Simulation summary

formula & case & method & remark & result \\
\hline
amorphous In-Ga oxide (In:Ga = 1:1) & In atom (bonded to 5 O; to 6 O without the defect; 2.60 Å from the defect) at an O vacancy (charge +2; the missing O was bonded to 3 In and 1 Ga; nearest metals In at 2.1 Å, Ga at 2.2 Å, In at 2.3 Å, In at 2.6 Å and Ga at 3.4 Å) & r²SCAN & such values missed their lab check, which had only other elements; a learned potential made the glass & quadrupole coupling C_Q of ¹¹⁵In 180 MHz; field-gradient asymmetry η 0.76 \\
amorphous oxide with a metal composition of In:Ga:Zn = 5:1:6 & In atom (with a share of the trapped electrons; neighbours O at 2.13, 2.27, 2.27, 2.28 and 2.37 Å; nearest metal Zn at 2.94 Å; 2.2 Å from the defect) at an O vacancy (charge 0; the missing O was bonded to 3 In; nearest metals In at 1.5 Å, In at 2.2 Å, In at 2.6 Å, In at 3.5 Å and Zn at 3.5 Å) & HSE06 on r²SCAN geometries & such values missed their lab check, which had only other elements; a learned potential made the glass; includes a lasting rearrangement of the glass; the sign means little, as η is near 1 & quadrupole coupling C_Q of ¹¹⁵In 239 MHz; field-gradient asymmetry η 0.98 \\
amorphous oxide with a metal composition of In:Ga:Zn = 2:3:1 & In atom (bonded to 4 O at 2.06 to 2.14 Å), undefected host, quenched structure no. 7 & LAK on r²SCAN geometries & such values missed their lab check, which had only other elements; a learned potential made the glass & quadrupole coupling C_Q of ¹¹⁵In -170 MHz \\
amorphous oxide with a metal composition of In:Ga:Zn = 3:1:1 & In atom (bonded to 5 O; 3.48 Å from the defect) at an O vacancy holding two H (charge 0; as two H on metals; the missing O was bonded to 2 In and 1 Ga; nearest metals In at 1.8 Å, Ga at 2.0 Å, In at 2.9 Å, Zn at 3.1 Å and In at 3.3 Å) & HSE06 on r²SCAN geometries & such values missed their lab check, which had only other elements; a learned potential made the glass; includes a lasting rearrangement of the glass & quadrupole coupling C_Q of ¹¹⁵In -222 MHz \\
amorphous In-Ga-Zn oxide (In:Ga:Zn = 10:1:1) & In atom (bonded to 6 O; to 5 O without the defect; 3.57 Å from the defect) at an O vacancy (charge 0; the missing O was bonded to 3 In; nearest metals In at 2.1 Å, In at 2.2 Å, In at 2.8 Å, In at 3.6 Å and In at 3.6 Å) & LAK on r²SCAN geometries & such values missed their lab check, which had only other elements; a learned potential made the glass; it may ionize in a larger cell; includes a lasting rearrangement of the glass & quadrupole coupling C_Q of ¹¹⁵In 218 MHz \\
amorphous oxide with a metal composition of In:Ga:Zn = 4:1:1 & In atom (bonded to 5 O at 2.10 to 2.21 Å), undefected host, quenched structure no. 5 & r²SCAN with semicore states & such values missed their lab check, which had only other elements; a learned potential made the glass & quadrupole coupling C_Q of ¹¹⁵In 186 MHz \\
amorphous In-Ga-O with In:Ga = 2:1 & In atom (bonded to 5 O at 2.06 to 2.24 Å), undefected host, quenched structure no. 7 & r²SCAN with semicore states & such values missed their lab check, which had only other elements; a learned potential made the glass & quadrupole coupling C_Q of ¹¹⁵In 254 MHz \\
amorphous oxide with a metal composition of In:Ga:Zn = 1:1:2 & In atom (bonded to 4 O and 1 H; to 4 O without the defect; 2.15 Å from the defect) at an O vacancy with one H 2.2 Å away (charge -1; as H on metal; the missing O was bonded to 2 Ga and 1 Zn; the metals nearest to the vacant site are Ga at 1.6 Å, Zn at 1.7 Å, Ga at 2.7 Å, Zn at 3.1 Å and Zn at 3.2 Å) & LAK on r²SCAN geometries & such values missed their lab check, which had only other elements; a learned potential made the glass; metals trap two of the electrons, and in HSE06 such forms are almost never as stable as charge +1; includes a lasting rearrangement of the glass; the sign means little, as η is near 1 & quadrupole coupling C_Q of ¹¹⁵In -208 MHz \\